First-principles data

compound, symmetry, case, method, remark, result
tetragonal Cs2NbAt2Br4, "I4/mmm, tetragonal", -, r2SCAN+rVV10, -, occupied Br 4p band centre relative to the VBM -3.46 eV
V3Rh2Pt3, Immm, -, r2SCAN with spin–orbit coupling, -, m_orb(Rh) for M ∥ [0.23 1 −0.28] -0.001 μ_B; m_orb(Rh) for M ∥ [1 −0.05 0.04] 0.003 μ_B
tetragonal silver scandium gallium selenide (Ag2ScGaSe4), "I-4, tetragonal", -, r2SCAN+rVV10, -, r.m.s. amplitude of thermal vibration of Ag along the c-axis at T = 298 K 0.235 angstrom; root-mean-square displacement of silver perpendicular to the c axis at 298 K 0.225 angstrom; r.m.s. amplitude of thermal vibration of Sc along the c-axis at T = 298 K 0.130 angstrom; root-mean-square displacement of scandium perpendicular to the c axis at 298 K 0.145 angstrom; r.m.s. amplitude of thermal vibration of Ga along the c-axis at T = 298 K 0.139 angstrom; root-mean-square displacement of gallium perpendicular to the c axis at 298 K 0.138 angstrom
Mg14NbZn, P-6m2, -, r²SCAN, -, interstitial electron count per f.u. 0.19
monoclinic Na2MoO2F4, "P2_1/c, monoclinic", -, r²SCAN, -, Fröhlich α (holes) 12.3
P-3m1 BaMg2Sb2(0001) on P3221 SiO2(01-11), -, -, r2SCAN+rVV10, -, interfacial work of separation 0.88 J/m²; interfacial dipole energy -0.33 eV
tetragonal mercury plutonium fluoride (Hg2PuF8), "I-4, tetragonal", -, r2SCAN+U, -, principal EFG component Vzz at the Hg site 19.6 ×10²¹ V/m²; asymmetry parameter η of the Hg EFG tensor 0.14; unsigned quadrupole coupling constant (QCC) of Hg 183 MHz; highest Hg NQR frequency 91.9 MHz
HfFeSi, P-62m, -, r2SCAN with spin–orbit coupling, -, magnetocrystalline anisotropy K -1.01 MJ/m³; magnetocrystalline anisotropy (MCA) -0.28 meV per magnetic atom
monoclinic HfO2, -, "substitutional silver on the hafnium site, at the allowed chemical potentials that minimize its formation energy", r2SCAN with HSE06 band edges, -, energy of formation for net charge -1 with the electron chemical potential at the VBM 5.35 eV; energy of formation for net charge -2 with the electron chemical potential at the VBM 7.58 eV; energy of formation for net charge -3 with the electron chemical potential at the VBM 10.61 eV
orthorhombic calcium europium gold germanide (CaEuAu2Ge2), "Imm2, orthorhombic", -, r²SCAN, -, principal EFG component Vzz at the Au site 41.4 ×10²¹ V/m²; asymmetry parameter η of the Au EFG tensor 0.07; unsigned quadrupole coupling constant (QCC) of Au 547 MHz; highest Au NQR frequency 274 MHz
tetragonal intermetallic NbNiAuZn, "P4mm, tetragonal", 197Au Mössbauer spectroscopy, r²SCAN, -, Mössbauer quadrupole splitting of gold -0.35 mm/s; principal EFG component Vzz at the Au site -3.30 ×10²¹ V/m²; asymmetry parameter η of the Au EFG tensor 0.00
BAs(001)–Zn interface, -, -, r²SCAN, -, interfacial energy per unit area (γ_int) 0.49 J/m²
monoclinic intermetallic La2Pt2Ga, "C2/c, monoclinic", -, r²SCAN, -, principal EFG component Vzz at the Pt site 42.5 ×10²¹ V/m²; asymmetry parameter η of the Pt EFG tensor 0.21
orthorhombic cesium silver palladium oxide (Cs2AgPdO4), "Amm2, orthorhombic", -, r2SCAN shifted to the HSE06 gap, -, n at 589 nm 1.51
monoclinic calcium bismuth scandium oxide (Ca2BiScO6), "P2_1/c, monoclinic", p-type conduction, r2SCAN with spin–orbit coupling, -, (PF/τ)_max (300 K) 21 ×10¹⁰ W/(m K² s); (PF/τ)_max (600 K) 29 ×10¹⁰ W/(m K² s); (PF/τ)_max (900 K) 29 ×10¹⁰ W/(m K² s)
orthorhombic hafnium telluride (HfTe5), "Cmcm, orthorhombic", p-type conduction, r2SCAN with spin–orbit coupling, "The undoped crystal's own electrons and holes change the coefficient by 10 μV/K or more up to 10¹⁹ per cm³ at 300 K, up to 10²⁰ at 600 K and up to 10²⁰ at 900 K, and the second set's often at heavier doping and lower temperature too. Those values, of which some even have their sign reversed, hang on the overlap, and on giving electrons and holes the same relaxation time. r2SCAN can close a real gap. HSE06 gives these bands a gap of 0.06 eV", 900 K Seebeck coefficient when doped to 1e+18 carriers per cubic centimeter -49 uV/K; 900 K Seebeck coefficient when doped to 1e+19 carriers per cubic centimeter -39 uV/K
hexagonal BaAl(BO3)F2, "P-62c, hexagonal", substitutional vanadium on the aluminum site, r2SCAN with HSE06 band edges, -, (1−/2−) double acceptor level above the valence band 8.07 eV; (1−/2−) double acceptor level below the conduction band 0.23 eV
orthorhombic barium lanthanum tin sulfide (Ba2LaSnS5), "Cmc2_1, orthorhombic", -, r2SCAN with spin–orbit coupling, "The undoped crystal's own electrons and holes change the coefficient by 10 μV/K or more up to 10²¹ per cm³ at 300 K, up to 10²¹ at 600 K and up to 10²¹ at 900 K, and the second set's often at heavier doping and lower temperature too. Those values, of which some even have their sign reversed, hang on the overlap, and on giving electrons and holes the same relaxation time. r2SCAN can close a real gap. HSE06 gives these bands no gap", "Seebeck coefficient S (undoped, DOS scattering, 300 K) 4 uV/K"
monoclinic SrLaMgTaO6, "Pc, monoclinic", magnesium vacancy defect, r2SCAN with HSE06 band edges, -, (4+/3+) transition level above the valence band 0.57 eV; (3+/2+) triple donor level above the valence band 0.91 eV
K2LiAlH6, R-3m, interstitial Al, DD-RSH-CAM, -, (3+/1+) transition level above the valence band 3.20 eV; (3+/1+) transition level below the conduction band 1.96 eV
Y5AuAl4, P4/mmm, 197Au Mössbauer spectrum, r²SCAN, -, Mössbauer quadrupole splitting of gold -0.34 mm/s; principal EFG component Vzz at the Au site -3.24 ×10²¹ V/m²; asymmetry parameter η of the Au EFG tensor 0.00
triclinic C24H20CdN10O6, "P-1, triclinic", -, r2SCAN+rVV10 shifted to the HSE06 gap, -, Abbe coefficient 7.1
Bi3AsSe3, P21/m, -, r2SCAN with spin–orbit coupling, "The undoped crystal's own electrons and holes change the coefficient by 10 μV/K or more up to 10¹⁹ per cm³ at 300 K, up to 10²⁰ at 600 K and up to 10²⁰ at 900 K, and the second set's often at heavier doping and lower temperature too. Those values, of which some even have their sign reversed, hang on the gap, and on giving electrons and holes the same relaxation time. r2SCAN usually makes a gap too narrow. HSE06 gives these bands a gap of 0.04 eV", undoped Seebeck coefficient at 900 K -54 uV/K
R-3m NaYS2(10-14) on I-4 Cu2ZnSnSe4(001), -, -, r2SCAN+rVV10, -, interfacial work of separation 0.74 J/m²; shortest distance across the interface 2.19 angstrom; interfacial dipole energy -0.95 eV
tetragonal calcium rhodium iridium antimonide (Ca2Rh3IrSb4), "P-4m2, tetragonal", -, r²SCAN, -, stiffness coefficient c66 12.4 GPa
tetragonal yttrium copper telluride (Y5Cu2Te), "I4/mcm, tetragonal", -, r²SCAN, -, interstitial electron count per f.u. 0.23
trigonal radium ruthenium oxide (RaRu2O6), "P-31m, trigonal", -, r²SCAN, -, antiferromagnetic ordering temperature 353 K
Pb0.25Mn0.75S, "Fm-3m, cubic", random mixed crystal, r2SCAN+rVV10, -, net spin magnetic moment per atom 0.00 μ_B/atom
orthorhombic cesium manganese selenide (Cs2Mn3Se4), "Ibam, orthorhombic", -, r²SCAN, -, antiferromagnetic ordering temperature 187 K; T_MFA 841 K
hexagonal magnesium oxide (MgO), "P6_3/mmc, hexagonal", electrons as charge carriers, r2SCAN with spin–orbit coupling, -, (PF/τ)_max (300 K) 2.6 ×10¹⁰ W/(m K² s); (PF/τ)_max (600 K) 6.7 ×10¹⁰ W/(m K² s); (PF/τ)_max (900 K) 11 ×10¹⁰ W/(m K² s)
tetragonal intermetallic Ca5Sn2Bi, "I4/mcm, tetragonal", -, r²SCAN, -, cell volume per atom 31.8 Å³/atom
trigonal TlIr(SO4)2, "P-3, trigonal", -, r²SCAN, -, principal EFG component Vzz at the Ir site -4.07 ×10²¹ V/m²; asymmetry parameter η of the Ir EFG tensor 0.00; unsigned quadrupole coupling constant (QCC) of Ir 80.3 MHz; highest Ir NQR frequency 40.1 MHz